DFT results

Y2Hf2Rh3 intermetallic (space group No. 166) by MACE-MPA-0 (machine-learned potential) -> volume 21.3 Å³ per atom
Tl2VI5Br (space group No. 107), using the Cs2VI5Br cell parameters by DFT (r2SCAN) -> magnetic moment 0.11 μ_B/atom